We ran LAK + Boltzmann transport with a constant mean free path on Pb2P3O10 in Cm (r2SCAN structure, axes c < a < b) (remark: not checked against measurements) and found that its transverse orbital magnetoresistance ratio averaged over three axes for field times mean free path of 100 T nm is 1.3 %, its transverse orbital magnetoresistance ratio averaged over three axes for field times mean free path of 1000 T nm is 34 %, its longitudinal orbital MR (three-axis average, field × mean free path = 100 T nm) is 0.48 % and its longitudinal orbital MR (three-axis average, field × mean free path = 1000 T nm) is 14 %. We ran r²SCAN + Boltzmann transport with a constant mean free path on cobalt monoboride in Pnma (r2SCAN-optimized geometry with lattice parameters b < c < a) (remark: not checked against measurements; it has a gap, or nearly one, in some functional, so may be no metal) and found that its transverse orbital magnetoresistance ratio averaged over three axes for field times mean free path of 100 T nm is 2.2 %, its transverse orbital magnetoresistance ratio averaged over three axes for field times mean free path of 1000 T nm is 120 %, its longitudinal orbital MR (three-axis average, field × mean free path = 100 T nm) is 0.48 % and its longitudinal orbital MR (three-axis average, field × mean free path = 1000 T nm) is 12 %. We ran r²SCAN + Boltzmann transport with a constant mean free path on LaRhGe₂ in Cmcm (geometry optimized at the r²SCAN level, axis convention c < a < b) (remark: not checked against measurements) and found that its transverse orbital magnetoresistance ratio averaged over three axes for field times mean free path of 100 T nm is 2.2 %, its transverse orbital magnetoresistance ratio averaged over three axes for field times mean free path of 1000 T nm is 46 %, its longitudinal orbital MR (three-axis average, field × mean free path = 100 T nm) is 0.93 % and its longitudinal orbital MR (three-axis average, field × mean free path = 1000 T nm) is 21 %. We ran HSE06 + Boltzmann transport with a constant mean free path on alpha-calcium (r2SCAN lattice parameters and atomic positions) (remark: not checked against measurements) and found that its transverse orbital magnetoresistance ratio averaged over three axes for field times mean free path of 100 T nm is 1.5 %, its transverse orbital magnetoresistance ratio averaged over three axes for field times mean free path of 1000 T nm is 42 %, its longitudinal orbital MR (three-axis average, field × mean free path = 100 T nm) is 1.3 % and its longitudinal orbital MR (three-axis average, field × mean free path = 1000 T nm) is 33 %. When Hf₃AlN in Cmcm (geometry optimized at the r²SCAN level, axis convention a < c < b) is calculated with PBEsol + Boltzmann transport with a constant mean free path (remark: not checked against measurements), the transverse orbital magnetoresistance ratio averaged over three axes for field times mean free path of 100 T nm is 1.4 %, the transverse orbital magnetoresistance ratio averaged over three axes for field times mean free path of 1000 T nm is 46 %, the longitudinal orbital MR (three-axis average, field × mean free path = 100 T nm) is 0.61 % and the longitudinal orbital MR (three-axis average, field × mean free path = 1000 T nm) is 17 %. When Pt₂Te₃ in R3̄m (r2SCAN lattice parameters and atomic positions) is calculated with LAK + Boltzmann transport with a constant mean free path (remark: not checked against measurements; without dispersion, so weakly bound layers or chains may lie too far apart), the transverse orbital magnetoresistance ratio averaged over three axes for field times mean free path of 100 T nm is 2.0 %, the transverse orbital magnetoresistance ratio averaged over three axes for field times mean free path of 1000 T nm is 71 %, the longitudinal orbital MR (three-axis average, field × mean free path = 100 T nm) is 2.5 % and the longitudinal orbital MR (three-axis average, field × mean free path = 1000 T nm) is 63 %. We ran LAK + Boltzmann transport with a constant mean free path on D023 Pd₃In (r2SCAN lattice parameters and atomic positions) (remark: not checked against measurements) and found that its transverse orbital magnetoresistance ratio averaged over three axes for field times mean free path of 100 T nm is 2.9 %, its transverse orbital magnetoresistance ratio averaged over three axes for field times mean free path of 1000 T nm is 69 %, its longitudinal orbital MR (three-axis average, field × mean free path = 100 T nm) is 1.7 % and its longitudinal orbital MR (three-axis average, field × mean free path = 1000 T nm) is 43 %. When NiBi₃ in Pnma (geometry optimized at the r²SCAN level, axis convention b < a < c) is calculated with LAK + Boltzmann transport with a constant mean free path (remark: not checked against measurements; without dispersion, so weakly bound layers or chains may lie too far apart), the transverse orbital magnetoresistance ratio averaged over three axes for field times mean free path of 100 T nm is 3.2 %, the transverse orbital magnetoresistance ratio averaged over three axes for field times mean free path of 1000 T nm is 72 %, the longitudinal orbital MR (three-axis average, field × mean free path = 100 T nm) is 1.6 % and the longitudinal orbital MR (three-axis average, field × mean free path = 1000 T nm) is 23 %. We ran r²SCAN with spin–orbit coupling + Boltzmann transport with a constant mean free path on HfWSi in Pnma (geometry optimized at the r²SCAN level, axis convention b < a < c) (remark: not checked against measurements) and found that its transverse orbital magnetoresistance ratio averaged over three axes for field times mean free path of 100 T nm is 3.2 %, its transverse orbital magnetoresistance ratio averaged over three axes for field times mean free path of 1000 T nm is 83 %, its longitudinal orbital MR (three-axis average, field × mean free path = 100 T nm) is 0.97 % and its longitudinal orbital MR (three-axis average, field × mean free path = 1000 T nm) is 20 %. When θ-CuGa₂ (r2SCAN lattice parameters and atomic positions) is calculated with PBEsol + Boltzmann transport with a constant mean free path (remark: not checked against measurements), the transverse orbital magnetoresistance ratio averaged over three axes for field times mean free path of 100 T nm is 0.90 %, the transverse orbital magnetoresistance ratio averaged over three axes for field times mean free path of 1000 T nm is 32 %, the longitudinal orbital MR (three-axis average, field × mean free path = 100 T nm) is 0.32 % and the longitudinal orbital MR (three-axis average, field × mean free path = 1000 T nm) is 11 %. We ran LAK + Boltzmann transport with a constant mean free path on spinel CuRh₂S₄ in Fd3̄m (r2SCAN lattice parameters and atomic positions) (remark: not checked against measurements) and found that its transverse orbital magnetoresistance ratio averaged over three axes for field times mean free path of 100 T nm is 2.9 %, its transverse orbital magnetoresistance ratio averaged over three axes for field times mean free path of 1000 T nm is 77 %, its longitudinal orbital MR (three-axis average, field × mean free path = 100 T nm) is 1.2 % and its longitudinal orbital MR (three-axis average, field × mean free path = 1000 T nm) is 19 %. When LiPd in P-6m2 (r2SCAN structure) is calculated with LAK + Boltzmann transport with a constant mean free path (remark: not checked against measurements), the transverse orbital magnetoresistance ratio averaged over three axes for field times mean free path of 100 T nm is 0.19 %, the transverse orbital magnetoresistance ratio averaged over three axes for field times mean free path of 1000 T nm is 8.8 %, the longitudinal orbital MR (three-axis average, field × mean free path = 100 T nm) is 0.007 % and the longitudinal orbital MR (three-axis average, field × mean free path = 1000 T nm) is 0.25 %. When MoAl₄ in Cm (geometry optimized at the r²SCAN level, axis convention c < a < b) is calculated with r²SCAN + Boltzmann transport with a constant mean free path (remark: not checked against measurements), the transverse orbital magnetoresistance ratio averaged over three axes for field times mean free path of 100 T nm is 1.1 %, the transverse orbital magnetoresistance ratio averaged over three axes for field times mean free path of 1000 T nm is 40 %, the longitudinal orbital MR (three-axis average, field × mean free path = 100 T nm) is 0.41 % and the longitudinal orbital MR (three-axis average, field × mean free path = 1000 T nm) is 13 %. We ran LAK + Boltzmann transport with a constant mean free path on Y5Ir3 in P63/mcm (r2SCAN structure) (remark: not checked against measurements; the structure isn't fully relaxed) and found that its transverse orbital magnetoresistance ratio averaged over three axes for field times mean free path of 100 T nm is 3.3 %, its transverse orbital magnetoresistance ratio averaged over three axes for field times mean free path of 1000 T nm is 83 %, its longitudinal orbital MR (three-axis average, field × mean free path = 100 T nm) is 1.5 % and its longitudinal orbital MR (three-axis average, field × mean free path = 1000 T nm) is 20 %. We ran LAK + Boltzmann transport with a constant mean free path on Y₂CoGa₈ in P4/mmm (r2SCAN lattice parameters and atomic positions) (remark: not checked against measurements) and found that its transverse orbital magnetoresistance ratio averaged over three axes for field times mean free path of 100 T nm is 2.6 %, its transverse orbital magnetoresistance ratio averaged over three axes for field times mean free path of 1000 T nm is 57 %, its longitudinal orbital MR (three-axis average, field × mean free path = 100 T nm) is 1.2 % and its longitudinal orbital MR (three-axis average, field × mean free path = 1000 T nm) is 13 %. We ran PBEsol + Boltzmann transport with a constant mean free path on Cs₂In₃ in I4/mmm (r2SCAN lattice parameters and atomic positions) (remark: not checked against measurements; its Fermi surface is small, so slight doping could change this greatly; it has a gap, or nearly one, in some functional, so may be no metal) and found that its transverse orbital magnetoresistance ratio averaged over three axes for field times mean free path of 100 T nm is 8.0 %, its transverse orbital magnetoresistance ratio averaged over three axes for field times mean free path of 1000 T nm is 270 %, its longitudinal orbital MR (three-axis average, field × mean free path = 100 T nm) is 5.5 % and its longitudinal orbital MR (three-axis average, field × mean free path = 1000 T nm) is 62 %. When Be4B in P4/nmm (r2SCAN structure) is calculated with LAK + Boltzmann transport with a constant mean free path (remark: not checked against measurements), the transverse orbital magnetoresistance ratio averaged over three axes for field times mean free path of 100 T nm is 0.24 %, the transverse orbital magnetoresistance ratio averaged over three axes for field times mean free path of 1000 T nm is 12 %, the longitudinal orbital MR (three-axis average, field × mean free path = 100 T nm) is 0.087 % and the longitudinal orbital MR (three-axis average, field × mean free path = 1000 T nm) is 4.4 %. We ran r²SCAN + Boltzmann transport with a constant mean free path on Ba₅Al₅Pb in P6̄m2 (r2SCAN lattice parameters and atomic positions) (remark: not checked against measurements) and found that its transverse orbital magnetoresistance ratio averaged over three axes for field times mean free path of 100 T nm is 1.3 %, its transverse orbital magnetoresistance ratio averaged over three axes for field times mean free path of 1000 T nm is 31 %, its longitudinal orbital MR (three-axis average, field × mean free path = 100 T nm) is 0.29 % and its longitudinal orbital MR (three-axis average, field × mean free path = 1000 T nm) is 4.2 %. When Ni3Te2 in P21/m (r2SCAN structure, axes b < a < c) is calculated with r²SCAN + Boltzmann transport with a constant mean free path (remark: not checked against measurements), the transverse orbital magnetoresistance ratio averaged over three axes for field times mean free path of 100 T nm is 2.4 %, the transverse orbital magnetoresistance ratio averaged over three axes for field times mean free path of 1000 T nm is 55 %, the longitudinal orbital MR (three-axis average, field × mean free path = 100 T nm) is 1.3 % and the longitudinal orbital MR (three-axis average, field × mean free path = 1000 T nm) is 27 %. We ran PBEsol + Boltzmann transport with a constant mean free path on Heusler ScPd₂Sn (r2SCAN lattice parameters and atomic positions) (remark: not checked against measurements) and found that its transverse orbital magnetoresistance ratio averaged over three axes for field times mean free path of 100 T nm is 1.2 %, its transverse orbital magnetoresistance ratio averaged over three axes for field times mean free path of 1000 T nm is 35 %, its longitudinal orbital MR (three-axis average, field × mean free path = 100 T nm) is 0.86 % and its longitudinal orbital MR (three-axis average, field × mean free path = 1000 T nm) is 22 %. When YNiGe in Pnma (r2SCAN structure, axes b < a < c) is calculated with PBEsol + Boltzmann transport with a constant mean free path (remark: not checked against measurements), the transverse orbital magnetoresistance ratio averaged over three axes for field times mean free path of 100 T nm is 2.3 %, the transverse orbital magnetoresistance ratio averaged over three axes for field times mean free path of 1000 T nm is 49 %, the longitudinal orbital MR (three-axis average, field × mean free path = 100 T nm) is 1.4 % and the longitudinal orbital MR (three-axis average, field × mean free path = 1000 T nm) is 24 %. When LaPdSb in P63/mmc (r2SCAN structure) is calculated with LAK + Boltzmann transport with a constant mean free path (remark: not checked against measurements; without dispersion, so weakly bound layers or chains may lie too far apart), the transverse orbital magnetoresistance ratio averaged over three axes for field times mean free path of 100 T nm is 2.3 %, the transverse orbital magnetoresistance ratio averaged over three axes for field times mean free path of 1000 T nm is 100 %, the longitudinal orbital MR (three-axis average, field × mean free path = 100 T nm) is 0.47 % and the longitudinal orbital MR (three-axis average, field × mean free path = 1000 T nm) is 7.7 %. We ran PBEsol + Boltzmann transport with a constant mean free path on La3RuI3 in P21/m (r2SCAN structure, axes b < a < c) (remark: not checked against measurements; without dispersion, so weakly bound layers or chains may lie too far apart; its Fermi surface is small, so slight doping could change this greatly; it has a gap, or nearly one, in some functional, so may be no metal) and found that its transverse orbital magnetoresistance ratio averaged over three axes for field times mean free path of 100 T nm is 6.5 %, its transverse orbital magnetoresistance ratio averaged over three axes for field times mean free path of 1000 T nm is 130 %, its longitudinal orbital MR (three-axis average, field × mean free path = 100 T nm) is 4.1 % and its longitudinal orbital MR (three-axis average, field × mean free path = 1000 T nm) is 35 %. When Ba2Pd5Ge4 in Cmce (r2SCAN structure, axes c < a < b) is calculated with HSE06 + Boltzmann transport with a constant mean free path (remark: not checked against measurements), the transverse orbital magnetoresistance ratio averaged over three axes for field times mean free path of 100 T nm is 3.9 %, the transverse orbital magnetoresistance ratio averaged over three axes for field times mean free path of 1000 T nm is 71 %, the longitudinal orbital MR (three-axis average, field × mean free path = 100 T nm) is 1.4 % and the longitudinal orbital MR (three-axis average, field × mean free path = 1000 T nm) is 19 %.